- Zr5Cu3 (space group P4/mmm): HSEsol density of states N(E) averaged over approximately E_F ± 0.4 eV 0.656 states/eV per atom
- intermetallic TiFe₄Zn (space group F4̄3m), Ga substitutional on Zn, 1 of 4 replaced: DFT (PBEsol) (remark: doubtful) density of states N(E) averaged over approximately E_F ± 0.4 eV 0.769 states/eV per atom, spin polarization near the Fermi level 1.71 %, M_tot per cell 21.98 μ_B, largest local spin magnetic moment μ_spin 1.588 μ_B
- intermetallic Pd₅AuCu₂ (space group I4/mmm): r²SCAN+rVV10+SOC density of states N(E) averaged over approximately E_F ± 0.4 eV 0.815 states/eV per atom
- intermetallic SrZn₅ (space group P6/mmm), In substitutional on Zn (6-fold site), 1 of 30 replaced: WC density of states N(E) averaged over approximately E_F ± 0.4 eV 0.364 states/eV per atom
- intermetallic RuRh₂Al₃ (space group P4/mmm), Zn substitutional on Al (8-fold site), 1 of 12 replaced: r2SCAN meta-GGA density of states N(E) averaged over approximately E_F ± 0.4 eV 0.316 states/eV per atom
- Nb₂Si₃C₅ (space group P3m1): HSE06 hybrid DFT density of states N(E) averaged over approximately E_F ± 0.4 eV 0.260 states/eV per atom
- yttrium rhodium germanide YRh₄Ge₂ (space group P4₂/mnm): HSE06 hybrid DFT density of states N(E) averaged over approximately E_F ± 0.4 eV 0.448 states/eV per atom
- intermetallic Ta₂Fe₃Sn (space group P6₃/mmc), In substitutional on Sn, 1 of 6 replaced: mTASK (remark: doubtful: the cells may be in different spin or electronic states, so their differences needn't come from the stated change) density of states N(E) averaged over approximately E_F ± 0.4 eV 0.778 states/eV per atom, spin polarization near the Fermi level 23.40 %, M_tot per cell 39.89 μ_B
- YPt4Ga2Al (space group R-3m): LAK density of states N(E) averaged over approximately E_F ± 0.4 eV 0.248 states/eV per atom
- magnesium arsenide Mg₄As₃ (space group I4̄3d): r²SCAN+rVV10 density of states N(E) averaged over approximately E_F ± 0.4 eV 0.487 states/eV per atom
- intermetallic NiCu₂Sn₄ (space group R3̄m), Co substitutional on Cu, 1 of 8 replaced: HSE06 hybrid DFT density of states N(E) averaged over approximately E_F ± 0.4 eV 0.327 states/eV per atom
- intermetallic Ba₃Rh₄Sn₄ (space group I4̄2m), Al substitutional on Sn, 1 of 12 replaced: r²SCAN+D3(BJ) density of states N(E) averaged over approximately E_F ± 0.4 eV 0.540 states/eV per atom
- intermetallic Fe₂Pd₅Au (space group Pbam), neutral Au vacancy defect, 32 atoms per supercell: DFT (PBEsol) density of states N(E) averaged over approximately E_F ± 0.4 eV 1.008 states/eV per atom, spin polarization near the Fermi level -60.80 %, M_tot per cell 33.23 μ_B, largest local spin magnetic moment μ_spin 3.352 μ_B
- NiAs-type CuSn, Sb substitutional on Sn, 1 of 16 replaced: r²SCAN+SOC density of states N(E) averaged over approximately E_F ± 0.4 eV 0.312 states/eV per atom
- intermetallic NiAu₇ (space group Fm3̄m), Pd substitutional on Au (next to 10 Au and 2 Ni), 1 of 28 replaced: DFT (PBEsol) (remark: doubtful) density of states N(E) averaged over approximately E_F ± 0.4 eV 0.525 states/eV per atom
- Zr5CoSb3 (space group P63/mcm), Ir substituting for Co, 1 in 4: DFT-LDA density of states N(E) averaged over approximately E_F ± 0.4 eV 0.717 states/eV per atom